InGaZnO4, recoiling O atom, layered, Ga/Zn-ordered structure, axes b < a < c, bonded to 1 Ga and 3 In, 182-atom cell at 0 K, kicked about 3° off [001], 56° from pointing at a bonded neighbour, on a line that passes 1.7 Å from the O atom 4.5 Å ahead by r²SCAN molecular dynamics => maximum PKA displacement at a recoil energy of 11.9 eV 2.48 Å, maximum PKA displacement at a recoil energy of 14.3 eV 3.00 Å, maximum PKA displacement at a recoil energy of 17.2 eV 5.58 Å
HfO2, primary knock-on hafnium atom, baddeleyite-type monoclinic phase, a < b < c, β = 99°, 7 O neighbours, 192 atoms at 0 K, PKA launched ≈3° from [010], at 38° to the closest bond vector, impact parameter 1.3 Å to the O atom 1.6 Å along the path by r²SCAN molecular dynamics => maximum PKA displacement at a recoil energy of 35.7 eV 3.48 Å, maximum PKA displacement at a recoil energy of 39.1 eV 3.60 Å, maximum PKA displacement at a recoil energy of 42.8 eV 3.71 Å
hexagonal GaN in P63mc, No. 186, primary knock-on gallium atom, wurtzite phase, recoil atom with 4 N bonds, 192-atom simulation cell, 0 K, recoil direction [0.78 0.11 -0.89 -1] at 52° to a bonded neighbour, trajectory missing the Ga atom 4.4 Å ahead by 1.1 Å by r²SCAN molecular dynamics => maximum PKA displacement at a recoil energy of 11.9 eV 2.03 Å, maximum PKA displacement at a recoil energy of 14.3 eV 2.39 Å, maximum PKA displacement at a recoil energy of 17.2 eV 2.71 Å, maximum PKA displacement at a recoil energy of 20.6 eV 2.98 Å, maximum PKA displacement at a recoil energy of 24.8 eV 3.21 Å, maximum PKA displacement at a recoil energy of 27.1 eV 3.33 Å
Se2W, primary knock-on selenium atom, 2H polytype, coordinated by 3 W, 150-atom supercell, T = 0 K, r2SCAN+rVV10 lattice parameters, recoil direction about 3° from [000-1] and 128° from the direction to a bonded neighbor, impact parameter 0.2 Å with the W atom 4.9 Å ahead by r²SCAN molecular dynamics => maximum PKA displacement at a recoil energy of 51.4 eV 3.53 Å
cubic GaP in F-43m, No. 216, primary knock-on phosphorus atom, PKA bonded to 4 Ga, 144-atom supercell, T = 0 K, recoil about 3° off [111] and 68° from the direction to a bonded neighbor, impact parameter 2.0 Å with the Ga atom 4.0 Å ahead by r²SCAN molecular dynamics => maximum PKA displacement at a recoil energy of 14.3 eV 6.91 Å
cubic InP in F-43m, No. 216, primary knock-on indium atom, 144-atom simulation box at 0 K, 4 bonded P neighbours, knock-on along [-1 -0.72 0.65] at 11° to the direction towards one of them, P atom 2.5 Å forward along the recoil axis and 0.5 Å off it by r²SCAN molecular dynamics => maximum PKA displacement at a recoil energy of 6.91 eV 1.72 Å, maximum PKA displacement at a recoil energy of 8.29 eV 1.99 Å, maximum PKA displacement at a recoil energy of 9.95 eV 2.35 Å, maximum PKA displacement at a recoil energy of 11.9 eV 2.93 Å, maximum PKA displacement at a recoil energy of 14.3 eV 3.39 Å, maximum PKA displacement at a recoil energy of 15.7 eV 3.56 Å
cubic AlSb in F-43m, No. 216, primary knock-on aluminum atom, PKA bonded to 4 Sb, 144-atom supercell, T = 0 K, recoil about 3° off [100] and 53° from the direction to a bonded neighbor, impact parameter 2.0 Å with the Sb atom 4.7 Å ahead by r²SCAN molecular dynamics => maximum PKA displacement at a recoil energy of 6.91 eV 3.10 Å, maximum PKA displacement at a recoil energy of 8.29 eV 3.58 Å, maximum PKA displacement at a recoil energy of 9.95 eV 3.95 Å, maximum PKA displacement at a recoil energy of 11.9 eV 4.25 Å, maximum PKA displacement at a recoil energy of 13.1 eV 4.39 Å, maximum PKA displacement at a recoil energy of 14.3 eV 6.46 Å